| formula | space group | functional | net moment [μB/atom] |
|---|---|---|---|
| monoclinic Bi3LuO6 | P2/c, no. 13 | r2SCAN | 0.00 |
| cubic TcMnPbBaO6 | F-43m, no. 216 | SCAN | 0.00 |